Calculated properties

According to LDA, ordered Sn0.25Ge0.75Se in Pm, no. 6 has a heat of formation of -0.24 eV/atom. At the PET-OMat-S (machine-learned potential) level, Pt6GeSi2 in P-6, no. 174 (uniaxial [0001] strain of -1%) shows a V/N of 15.1 Å3/atom. At the PBE level, La2ScAlO6 in P4/mmm, no. 123 shows a cell parameter a of 3.973 Å, a c of 7.816 Å, a calculated density of 6.001 g/cc and an average nearest-neighbour interatomic distance of 2.092 Å. According to PBEsol, TaCoAl10 in R-3, no. 148 (biaxial ε_∥ = -2.4%, (0001) plane) has a computed band gap of 0.00 eV.